First-principles data

CaRhZn (Pnma, no. 62) by r2SCAN meta-GGA -> Vzz at the Zn nucleus 2.77 ×10²¹ V/m², asymmetry parameter η of the Zn EFG tensor 0.40, magnitude of the Zn quadrupole coupling constant 8.17 MHz, maximum zinc nuclear quadrupole resonance (NQR) frequency 2.38 MHz
CdGa2TeSe3 (P1, no. 1) by HSE06 hybrid DFT -> calculated minimum vertical gap between the valence and conduction bands 2.18 eV, calculated Eg (with SOC) 2.04 eV, calculated direct band gap with SOC 2.04 eV